Computed values

C4H10N4O2 in P-1, P = 4 GPa
functional: RS-DDH
theoretical bandgap energy: 8.16 eV

PdAlF6 in C2/m, on the lattice of PdInF6
functional: r2SCAN+rVV10
theoretical bandgap energy: 0.00 eV

ordered TiSe1.25S0.75 in Pm, in the Hf4Se5S3 lattice
functional: HSE06+D3(BJ)
theoretical bandgap energy: 0.61 eV

scheelite-type BaO4W, -2% (100) biaxial strain
functional: HSE06 hybrid DFT
theoretical bandgap energy: 6.28 eV

Fe3MnN4 in Pmm2
functional: GGA-PBEsol
theoretical bandgap energy: 0.00 eV

Au4In in I4/m
functional: GGA-PBEsol
theoretical bandgap energy: 0.00 eV

C3H5ClN2S in P21/c
functional: HSE06+D3
theoretical bandgap energy: 5.43 eV

F6K2LiRh in Fm-3m
functional: HSE06 hybrid DFT
theoretical bandgap energy: 4.49 eV